First-principles data

rock-salt LaTe in Fm-3m
functional: r2SCAN meta-GGA
ratio of the second-greatest to the greatest of the three principal plasma energies: 1
share of sunlight that a flat surface absorbs: 52 %
transmittance of daylight through a film 10 nm thick: 73 %
plasmonic quality −ε1/ε2 at 633 nm: 0.13
reflectance at 633 nm: 33 %
contrast of the reflectance between polarisations at 633 nm: 0 points

HfTa3Ga2 in Fmm2
functional: r2SCAN meta-GGA
ratio of the second-greatest to the greatest of the three principal plasma energies: 0.58
share of sunlight that a flat surface absorbs: 45 %
transmittance of daylight through a film 10 nm thick: 22 %
plasmonic quality −ε1/ε2 at 633 nm: 0.00
reflectance at 633 nm: 52 %
contrast of the reflectance between polarisations at 633 nm: 4 points

TiW5 in Cmmm
functional: r²SCAN+D4
ratio of the second-greatest to the greatest of the three principal plasma energies: 0.94
share of sunlight that a flat surface absorbs: 37 %

Bi2In2Te5 in P-3m1
functional: r²SCAN+rVV10
ratio of the second-greatest to the greatest of the three principal plasma energies: 1
share of sunlight that a flat surface absorbs: 43 %
transmittance of daylight through a film 10 nm thick: 14 %
plasmonic quality −ε1/ε2 at 1550 nm: 0.00
reflectance at 1550 nm: 43 %
contrast of the reflectance between polarisations at 1550 nm: 12 points

Zr2CS MAX phase in P63/mmc
functional: r2SCAN meta-GGA
ratio of the second-greatest to the greatest of the three principal plasma energies: 1
share of sunlight that a flat surface absorbs: 47 %
transmittance of daylight through a film 10 nm thick: 40 %
plasmonic quality −ε1/ε2 at 633 nm: 0.00
reflectance at 633 nm: 48 %
contrast of the reflectance between polarisations at 633 nm: 15 points

CaRhBi2 in Cmcm
functional: r2SCAN meta-GGA
ratio of the second-greatest to the greatest of the three principal plasma energies: 0.96
share of sunlight that a flat surface absorbs: 45 %
transmittance of daylight through a film 10 nm thick: 35 %
plasmonic quality −ε1/ε2 at 633 nm: 0.20
reflectance at 633 nm: 52 %
contrast of the reflectance between polarisations at 633 nm: 36 points

antiperovskite Sc3AlC in Pm-3m
functional: r2SCAN meta-GGA
remark: only rough, in a semimetal
ratio of the second-greatest to the greatest of the three principal plasma energies: 1

Sc5SbTe4 in I4/m
functional: r2SCAN meta-GGA
ratio of the second-greatest to the greatest of the three principal plasma energies: 0.94
share of sunlight that a flat surface absorbs: 56 %
transmittance of daylight through a film 10 nm thick: 59 %
plasmonic quality −ε1/ε2 at 633 nm: 0.00
reflectance at 633 nm: 24 %
contrast of the reflectance between polarisations at 633 nm: 1 points

BaPdIn2 in Cmcm
functional: r²SCAN+rVV10
ratio of the second-greatest to the greatest of the three principal plasma energies: 0.93
share of sunlight that a flat surface absorbs: 41 %
transmittance of daylight through a film 10 nm thick: 32 %
plasmonic quality −ε1/ε2 at 633 nm: 0.20
reflectance at 633 nm: 51 %
contrast of the reflectance between polarisations at 633 nm: 16 points

Pd3Zn in I4/mmm
functional: r2SCAN meta-GGA
ratio of the second-greatest to the greatest of the three principal plasma energies: 1
share of sunlight that a flat surface absorbs: 37 %
transmittance of daylight through a film 10 nm thick: 21 %
plasmonic quality −ε1/ε2 at 532 nm: 0.392
reflectance at 532 nm: 61 %
contrast of the reflectance between polarisations at 532 nm: 4 points

TiV2C in Cmmm
functional: r2SCAN meta-GGA
ratio of the second-greatest to the greatest of the three principal plasma energies: 0.71
share of sunlight that a flat surface absorbs: 42 %
transmittance of daylight through a film 200 nm thick: 0.00 %
plasmonic quality −ε1/ε2 at 555 nm: 0.00
reflectance at 555 nm: 56 %
contrast of the reflectance between polarisations at 555 nm: 13 points

Ag3BiSe4 in C2/m
functional: r²SCAN+rVV10
ratio of the second-greatest to the greatest of the three principal plasma energies: 0.58
share of sunlight that a flat surface absorbs: 50 %
transmittance of daylight through a film 10 nm thick: 31 %
plasmonic quality −ε1/ε2 at 633 nm: 0.00
reflectance at 633 nm: 38 %
contrast of the reflectance between polarisations at 633 nm: 12 points